First-principles data

CsRb2VTe4 (Pnma) (element: V) was studied in r2SCAN+U (U by linear response), where its r2SCAN+U band gap (own U, no V) equals 1.17 eV.
Within HSE, orthorhombic Hg2Rb2Sb4SnZn (P21212, No. 18) is found to have a calculated direct gap Eg^dir of 0.54 eV, a calculated band gap with SOC of 0.40 eV, a ρ_calc of 5.48 g/cm³ and an energy above the lowest-energy combination of other phases of 71 meV/atom.
Within r²SCAN, monoclinic CY (C2/m, No. 12) is found to have a bulk modulus K of 54 GPa.
SnGe2I6 (R-3) was studied in r2SCAN+rVV10, where its V/N equals 37.2 Å³ per atom.